Within r2SCAN+rVV10, CsTlTe$_5$ (Cmcm) is found to have a bulk modulus of 18 GPa. Sr$_3$SbBr$_3$ (Pm$\bar{3}$m) was studied in AMSET without the carriers' screening of phonons (r2SCAN's bands fitted to HSE06's, with spin-orbit coupling), where its AMSET hole drift mobility at T = 600 K equals 9 cm2/V·s, its AMSET power factor S²σ at optimal hole doping at 600 K equals 2.9 μW/(cm K²), its S (AMSET, p = 10¹⁹ cm⁻³, T = 600 K) equals 332 μV/K, its p-type zT_max at 600 K for an assumed κ$_{lat}$ equals 0.15, its AMSET hole mobility along the second-best axis at 600 K equals 9 cm2/V·s and its polar optical phonon scattering rate of holes in the pure crystal at 600 K equals 392.2 per ps.